First-principles data

compound, case, theory, remark, result
diamond (carbon), "N(C), charge -1, atom: N with 3 C at 1.44 Å, part of the defect", r2SCAN ΔSCF, such values missed their lab check, core-level N 1s binding-energy shift (relative to N on C's site at charge +1) -4.99 eV; initial-state part of the N 1s shift (relative to N on C's site at charge +1) -5.49 eV; final-state (screening) part of the N 1s shift (relative to N on C's site at charge +1) 0.50 eV
(30-32)[1-210] symmetric tilt grain boundary in AlB2-type TiB2, -, DFT (PBEsol), not checked against measurements, grain boundary energy 2.646 J/m²